DFT results

GGA-PBEsol gives TiCoPdSn (F-43m) (at a pressure of 15 GPa) a density of states N(E) averaged over approximately E_F ± 0.2 eV of 0.909 states/eV per atom and a Fermi velocity averaged over the Fermi surface of 2.337 10⁵ m/s.

GGA-PBE gives NiPt3GeSi3 (Pm) (-1.2% biaxial strain in the (010) plane) a maximum distance from Ni to its first-shell neighbors of 2.965 angstrom and a strain component in the direction normal to (010) of 1.341 %.

GGA-PBEsol predicts that Ni2GeSi (Pmn21) (+2% uniaxial strain along [010]) has a density of states N(E) averaged over approximately E_F ± 0.2 eV of 0.303 states/eV per atom, an elastic strain energy of 2.306 meV atom⁻¹ and an axial stress under uniaxial loading (tensile positive) of 2.595 GPa.

SevenNet-0 (machine-learned potential) gives Ga₃AlSbAs₃ (Pm) a B_0 of 53 GPa.

GGA-PBE predicts that a two-dimensional structure of nickelous bromide (NiBr₂) (keeping the NiCl₂ lattice) has a VBM depth below vacuum of 5.55 eV.

rev-vdW-DF2 gives HfPtS₂Se₂ (P2/m) a B_0 of 39 GPa.

GGA-PBE gives Sr₂OF₂ (Cmmm) (remark: doubtful) a directionally averaged hole effective mass (harmonic mean) of 3.187 m_e.

GGA-PBE gives CrTiZrN3 (Imm2) (+1% biaxial strain in the (001) plane, other dimensions held) a magnetization M of 0.37 μ_B/atom.